Computed values

cubic ScAl₃ (No. 221), V_Sc–S complex, S with 4 Al and 1 Sc neighbors by r2SCAN => smallest ħω of the three localized S modes in a rigid host lattice 26 meV, energy quantum of the second-highest of the three localised sulfur vibrations with the host held fixed 31 meV, highest of the three localised-mode energies of sulfur (frozen host) 31 meV